DFT results

Within r2SCAN, the (110) surface of K3CrH6 (space group Fm-3m) (11.9 Å film) is found to have a magnetic moment of 0.30 μB per atom.
The (100) surface of tetragonal NaLi2CrO4 (space group I-42m) (10.0 Å film) was studied in WC, where its magnetic moment equals 0.12 μB per atom.
tetragonal Co2NiB (space group I-4) was studied in HSE06, where its magnetic moment equals 1.00 μB per atom.
tetragonal MnCo8 (space group I4/mmm) was studied in r2SCAN, where its magnetic moment equals 2.01 μB per atom.
Within HSE06, tetragonal ordered AmAs0.5P0.5 (space group P4/mmm) is found to have a magnetic moment of 3.00 μB per atom.
The (100) surface of CoPd3 (space group I4/mmm) (7.6 Å film) was studied in r2SCAN, where its magnetic moment equals 0.80 μB per atom.
monoclinic MnFe2Ni3 (space group C2/m) was studied in r2SCAN, where its magnetic moment equals 1.93 μB per atom.
Within BEEF-vdW, a sheet of UNI (space group P4/nmm) (2 layers) is found to have a magnetic moment of 0.67 μB per atom.
A film with its surfaces parallel to the (110) planes of CrZn4 (about 13 Å thick ({210} on the underlying cubic axes), with Cu for the outermost Zn) was studied in HSE06, where its magnetic moment equals 0.83 μB per atom.
Within r2SCAN, the (11-20) surface of rhombohedral Co3PtPd (space group R3m) (6.6 Å film) is found to have a magnetic moment of 1.34 μB per atom.
The (10-10) surface of hexagonal URhIn (space group P-62m) (18.5 Å film) was studied in PBEsol, where its magnetic moment equals 0.70 μB per atom.
monoclinic HfTi3Br10I2 (space group Cm) was studied in r2SCAN+D3(BJ) (remark: doubtful), where its magnetic moment equals 0.12 μB per atom.
The (11-20) surface of trigonal CoAg3Cu2 (space group P3m1) (5.4 Å film) was studied in PBEsol, where its magnetic moment equals 0.29 μB per atom.
cubic uranium arsenide (UAs) (space group Pm-3m) was studied in HSE06, where its magnetic moment equals 1.44 μB per atom.
Within r2SCAN, the (010) surface of orthorhombic MnSnSb2O8 (space group Cmmm) (6.8 Å film) (remark: not the ground state) is found to have a magnetic moment of 0.41 μB per atom.
Within r2SCAN, the (010) surface of orthorhombic TaCo6Al5 (space group Cmmm) (6.1 Å film) is found to have a magnetic moment of 0.39 μB per atom.
monoclinic CaMo2O6 (space group C2/m) was studied in BLYP, where its magnetic moment equals 0.22 μB per atom.
Within AM05, W2CoRuCu3Ni (space group C2/m) is found to have a magnetic moment of 0.13 μB per atom.
cubic Ba2PoMnO6 (space group Fm-3m) was studied in HSE12 (remark: not the ground state), where its magnetic moment equals 0.30 μB per atom.
The (100) surface of tetragonal YFe4Si2 (space group P4_2/mnm) (3.5 Å film) was studied in HSE06, where its magnetic moment equals 1.60 μB per atom.
A film with its surfaces parallel to the (100) planes of CoAu2Zn5 (about 8 Å thick (on the ordered crystal's own axes), with Ag for the outermost Au) was studied in SOGGA, where its magnetic moment equals 0.04 μB per atom.
Within r2SCAN, the (110) surface of tetragonal MnPdGa2 (space group P4/mmm) (5.9 Å film) is found to have a magnetic moment of 0.88 μB per atom.
monoclinic Ti2MnTe6 (space group C2/m) was studied in HISS, where its magnetic moment equals 0.39 μB per atom.
The (100) surface of tetragonal MnFeAl2 (space group I-4m2) (7.2 Å film) was studied in HISS, where its magnetic moment equals 1.58 μB per atom.